Calculated properties

With r2SCAN meta-GGA, we obtain for PdHfS3 (C2/m) a magnetic moment of 0.00 μB per atom.
Calculations on CdBiO2Cl (Cmcm) with r2SCAN+rVV10 yield a magnetic moment of 0.00 μB per atom.
Calculations on WGaGdO6 (P321) with r2SCAN+U (remark: the magnetic order is undecided) yield a magnetic moment of 0.78 μB per atom.
With r2SCAN meta-GGA, we obtain for ZnCo4GdSi3 (I4mm) a magnetic moment of 0.00 μB per atom.
With r2SCAN meta-GGA, we obtain for K2Ni2Se3O9 (R3m) a magnetic moment of 0.00 μB per atom.
With r2SCAN+U, we obtain for V2LiO4 (C2/m) a magnetic moment of 0.43 μB per atom.
With r2SCAN meta-GGA, we obtain for AuBaGe3 (I4mm) a magnetic moment of 0.00 μB per atom.
Calculations on RhNaGeO4 (P4_122) with r2SCAN meta-GGA yield a magnetic moment of 0.00 μB per atom.
Calculations on TiBe3N3 (P6_3/mmc) with r2SCAN+rVV10 yield a magnetic moment of 0.00 μB per atom.
With r2SCAN+rVV10, we obtain for Bi2Se3 (bismuth selenide) (Immm) a magnetic moment of 0.00 μB per atom.
With r2SCAN+rVV10, we obtain for Zn3Rb2TeS3 (Cc) a magnetic moment of 0.00 μB per atom.
With r2SCAN+D4, we obtain for AuHgSF (P2_1/c) a magnetic moment of 0.00 μB per atom.
Calculations on SnRh3 (P4/mmm) with GGA-PBE yield a magnetic moment of 0.00 μB per atom.
Calculations on CaSiP2 (Fdd2) with r2SCAN+rVV10 yield a magnetic moment of 0.00 μB per atom.
Calculations on VTlNa2O4 (I-42m) with r2SCAN+rVV10 yield a magnetic moment of 0.00 μB per atom.
Calculations on TaGaRa2O6 (Fm-3m) with r2SCAN meta-GGA yield a magnetic moment of 0.00 μB per atom.
Calculations on Al3Ag2PdY3 (P-62m) with r2SCAN meta-GGA yield a magnetic moment of 0.00 μB per atom.
With r2SCAN+rVV10, we obtain for Cs2Se (Fdd2) a magnetic moment of 0.00 μB per atom.
With r2SCAN+rVV10, we obtain for RbNbO3 (rubidium niobate) (Imma) a magnetic moment of 0.00 μB per atom.
Calculations on SrZnO2 (strontium zinc oxide) (I-42d) with GGA-PBE yield a magnetic moment of 0.00 μB per atom.
Calculations on CsIrSe2 (P63/mmc) with GGA-PBE yield a magnetic moment of 0.00 μB per atom.
Calculations on NiBa2Sb2 (Ibam) with r2SCAN+rVV10 yield a magnetic moment of 0.04 μB per atom.
Calculations on In2BaAs2 (P6_3/mmc) with GGA-PBE yield a magnetic moment of 0.00 μB per atom.
Calculations on VTiO3 (R3c) with GGA-PBE yield a magnetic moment of 0.00 μB per atom.
With r2SCAN meta-GGA, we obtain for CdRb6O4 (P6_3mc) a magnetic moment of 0.00 μB per atom.
With r2SCAN+rVV10, we obtain for VAg2RbS4 (Ama2) a magnetic moment of 0.00 μB per atom.
Calculations on Si (P43212) with GGA-PBE yield a magnetic moment of 0.00 μB per atom.
With r2SCAN+U+rVV10, we obtain for MnV3O(OH)10·H2O (Pc) (remark: the magnetic order is undecided) a magnetic moment of 0.36 μB per atom.
Calculations on KRbBr (P-3m1) with r2SCAN+rVV10 yield a magnetic moment of 0.00 μB per atom.
Calculations on LaPbO2Cl (P2_1/m) with r2SCANh yield a magnetic moment of 0.00 μB per atom.
Calculations on Cr2Fe2O9 (C2/m) with r2SCAN+U yield a magnetic moment of 0.00 μB per atom.
Calculations on SrFeS2O8 (C2/m) with r2SCAN+U yield a magnetic moment of 0.00 μB per atom.